{"formula": "C2H6N3O4PS", "sg": "Cc, No. 9", "xc": "r2SCAN+rVV10 shifted to the HSE06 gap", "index of refraction at 589 nm along a principal axis tilted 33° from a": 1.54, "principal refractive index at 589 nm (axis inclined 27° to c)": 1.78, "refractive index nb at 589 nm": 1.80}